With r²SCAN, we obtain for GaPd$_6$ (R-3m) (remark: elastically unstable) an elastic constant (C11) of 230 GPa, an elastic constant (C12) of 168 GPa, an elastic constant (C13) of 122 GPa, an elastic constant (C33) of 289 GPa, an elastic constant (C44) of 8.9 GPa and an elastic constant (C14) of 37.9 GPa. With r²SCAN, we obtain for MnP$_3$ (Pnma) a resistivity times mean free path along worst axis of 68.9 ×10⁻¹⁶ Ω m². With HSE, we obtain for Tl3SrCd2F9 (P-3m1) a calculated least direct gap of 5.43 eV, a calculated band gap with spin-orbit coupling of 5.20 eV and a calculated least direct gap with spin-orbit coupling of 5.26 eV. Calculations on RhMoVTi (P4mm) with r²SCAN yield an interband ε2 (3 eV) of 22 and an interband ε2 (5 eV) of 12. With r²SCAN, we obtain for Ga$_4$Ba$_3$Ge$_2$ (C2/m) an energy of formation of -0.64 eV/atom. With r²SCAN+rVV10, we obtain for monoclinic InSe (C2/m) an energy of formation of -0.64 eV/atom. As measured, InSe (phase not stated) has a formation enthalpy of -28 kcal/mol (298 K). Calculations on Ru$_4$Cr$_9$ (R-3m) with r²SCAN yield a resistivity times mean free path along worst axis of 25.0 ×10⁻¹⁶ Ω m². With r²SCAN, we obtain for SnRhBa (P2$_1$/c) an absorption of a small sphere in water (400 to 700 nm) of 22 μm²/μm³ and an absorption of a small sphere in water (700 to 1350 nm) of 6.8 μm²/μm³.